{"formula": "trigonal TaWN₂", "sg": "P3m1", "xc": "r²SCAN", "DOS within ~0.2 eV of E_F [states/eV per atom]": 0.752, "Fermi velocity averaged over the Fermi surface [10⁵ m/s]": 2.635}
{"formula": "trigonal TaMoSSe₃", "sg": "P3m1", "xc": "rev-vdW-DF2", "DOS within ~0.2 eV of E_F [states/eV per atom]": 0.437}
{"formula": "L12 PtFe₃", "sg": "Pm3̄m", "xc": "PBEsol", "DOS within ~0.2 eV of E_F [states/eV per atom]": 1.154, "DOS spin polarization near E_F [%]": -35.64, "Hill shear modulus [GPa]": 62.14, "Young's modulus (Voigt–Reuss–Hill average) [GPa]": 167.5, "C11 [GPa]": 220.8, "C12 [GPa]": 164.9}
{"formula": "CoRhPdSn", "sg": "F-43m", "case": "at 15 GPa", "xc": "LAK", "DOS within ~0.2 eV of E_F [states/eV per atom]": 0.547, "Fermi velocity averaged over the Fermi surface [10⁵ m/s]": 5.052, "DOS spin polarization near E_F [%]": -21.56, "maximum site-projected spin moment [μ_B]": 2.080}
{"formula": "CaTaO3", "sg": "Pm-3m", "case": "-1.5% uniaxial strain along [110]", "xc": "PBE", "DOS within ~0.2 eV of E_F [states/eV per atom]": 0.226}
{"formula": "GeGa2Te4", "sg": "R-3m", "case": "+3% uniaxial strain along [0001], other dimensions held", "xc": "r2SCAN+rVV10", "DOS within ~0.2 eV of E_F [states/eV per atom]": 0.330}
{"formula": "Ag2CuSn", "sg": "Pmm2", "case": "+1.5% shear strain between [001] and [100]", "xc": "PBEsol", "DOS within ~0.2 eV of E_F [states/eV per atom]": 0.258, "E_strain [meV per atom]": 0.357, "tangential stress [GPa]": 0.454}
{"formula": "tetragonal LaAgBiSb", "sg": "P4/nmm", "xc": "PW91", "DOS within ~0.2 eV of E_F [states/eV per atom]": 0.279}
{"formula": "RhCoPt2", "sg": "C2/m", "case": "+1% uniaxial strain along [001]", "xc": "PBEsol", "DOS within ~0.2 eV of E_F [states/eV per atom]": 1.421, "Fermi velocity averaged over the Fermi surface [10⁵ m/s]": 2.971, "DOS spin polarization near E_F [%]": -14.68, "maximum site-projected spin moment [μ_B]": 1.986, "E_strain [meV per atom]": 1.407, "stress along the uniaxial loading direction (positive for tension) [GPa]": 3.144}
{"formula": "TiSnSe₄", "case": "sheet, in-plane ε_xx = ε_yy = +0.75%", "xc": "PBEsol", "remark": "doubtful", "DOS within ~0.2 eV of E_F [states/eV per atom]": 0.229}
{"formula": "fcc Ti", "case": "+3% equibiaxial strain in (110), other strain components zero", "xc": "optB88-vdW", "DOS within ~0.2 eV of E_F [states/eV per atom]": 1.829, "Fermi velocity averaged over the Fermi surface [10⁵ m/s]": 3.242, "E_strain [meV per atom]": 24.72, "mean in-plane stress σ_∥ (positive = tensile) [GPa]": 6.810}
{"formula": "Pt5InP", "sg": "P4/mmm", "case": "+1% biaxial strain in the (110) plane", "xc": "PBE", "DOS within ~0.2 eV of E_F [states/eV per atom]": 0.208, "E_strain [meV per atom]": 3.714, "mean in-plane stress σ_∥ (positive = tensile) [GPa]": 3.656}
{"formula": "cubic Fe₄Co₃Ni", "sg": "Im3̄m", "xc": "PBEsol", "DOS within ~0.2 eV of E_F [states/eV per atom]": 1.073, "DOS spin polarization near E_F [%]": -70.89, "Hill shear modulus [GPa]": 64.92, "Young's modulus (Voigt–Reuss–Hill average) [GPa]": 177.3, "C11 [GPa]": 243.7, "C12 [GPa]": 209.0}
{"formula": "CoPd", "sg": "R-3m", "case": "+1.5% uniaxial strain along [0001]", "xc": "PBE", "DOS within ~0.2 eV of E_F [states/eV per atom]": 1.171, "Fermi velocity averaged over the Fermi surface [10⁵ m/s]": 3.402, "DOS spin polarization near E_F [%]": -74.79, "maximum site-projected spin moment [μ_B]": 1.930, "E_strain [meV per atom]": 2.554, "stress along the uniaxial loading direction (positive for tension) [GPa]": 4.120, "experimental value": "unstrained CoPd (phase not stated): ordered moment = 1.97 μB (for Co, neutron diffraction)"}
{"formula": "NbSSe", "case": "sheet, in-plane ε_xx = ε_yy = +1.5%", "xc": "LDA", "DOS within ~0.2 eV of E_F [states/eV per atom]": 0.918, "E_strain [meV per atom]": 6.215, "mean in-plane 2D stress (positive = tensile) [N/m]": 1.964}
{"formula": "corundum-type Ti₂O₃", "sg": "R3̄c", "case": "ε = +1% along [112̄0], all other strain components zero", "xc": "LDA", "remark": "doubtful", "DOS within ~0.2 eV of E_F [states/eV per atom]": 0.425}
{"formula": "tetragonal Ce₂GaSb₄As", "sg": "I4mm", "case": "-1.2% (001) biaxial strain", "xc": "PBEsol", "DOS within ~0.2 eV of E_F [states/eV per atom]": 0.917, "E_strain [meV per atom]": 2.919, "mean in-plane stress σ_∥ (positive = tensile) [GPa]": -1.667}
{"formula": "Ag3Cu3Sn2", "sg": "Pmm2", "case": "-1.5% biaxial strain in the (100) plane", "xc": "PBEsol+D3", "DOS within ~0.2 eV of E_F [states/eV per atom]": 0.265}
{"formula": "orthorhombic FeCoB₂", "sg": "Amm2", "xc": "LDA", "DOS within ~0.2 eV of E_F [states/eV per atom]": 0.668, "Fermi velocity averaged over the Fermi surface [10⁵ m/s]": 2.018, "DOS spin polarization near E_F [%]": -34.37, "maximum site-projected spin moment [μ_B]": 0.838}
{"formula": "rhombohedral TiVC₂", "sg": "R3̄m", "case": "in the TiTaC₂ lattice", "xc": "PBE", "DOS within ~0.2 eV of E_F [states/eV per atom]": 0.485, "Fermi velocity averaged over the Fermi surface [10⁵ m/s]": 3.653}
{"formula": "orthorhombic CoNiCu₂", "sg": "Imm2", "case": "ε = +3% along [001], all other strain components zero", "xc": "PBE", "DOS within ~0.2 eV of E_F [states/eV per atom]": 1.008, "Fermi velocity averaged over the Fermi surface [10⁵ m/s]": 2.589, "DOS spin polarization near E_F [%]": -64.58, "maximum site-projected spin moment [μ_B]": 1.623}
{"formula": "orthorhombic ordered Ta₀.₅Nb₀.₅", "sg": "Cmmm", "case": "in the TaMo lattice", "xc": "PBEsol", "DOS within ~0.2 eV of E_F [states/eV per atom]": 1.283, "Fermi velocity averaged over the Fermi surface [10⁵ m/s]": 5.729, "Hill shear modulus [GPa]": 58.94, "Young's modulus (Voigt–Reuss–Hill average) [GPa]": 164.1, "Poisson's ratio ν_H in the Hill approximation": 0.392, "longitudinal acoustic velocity (polycrystalline average) [km/s]": 4.889}
{"formula": "rhombohedral Co₂Ni₂Cu", "sg": "R3m", "case": "+0.75% (0001) biaxial strain", "xc": "PBEsol", "DOS within ~0.2 eV of E_F [states/eV per atom]": 1.058, "DOS spin polarization near E_F [%]": -68.43, "maximum site-projected spin moment [μ_B]": 1.590}
{"formula": "hexagonal HfMoN₂", "sg": "P6̄m2", "case": "+1.5% equibiaxial strain in (112̄0), other strain components zero", "xc": "RPBE", "DOS within ~0.2 eV of E_F [states/eV per atom]": 0.655, "E_strain [meV per atom]": 9.224, "mean in-plane stress σ_∥ (positive = tensile) [GPa]": 8.803}